DFT results

## sinoite (disilicon dinitride oxide), Bi substituting for Si (Bi_Si), q = 0, S = 1/2, approximately C1 symmetry
PBEsol on HSE06 geometries results
total net spin on bismuth atoms: 0.21 electrons
total net spin on nitrogen atoms: 0.47 electrons
total net spin on oxygen atoms: 0.29 electrons
total net spin on silicon atoms: 0.03 electrons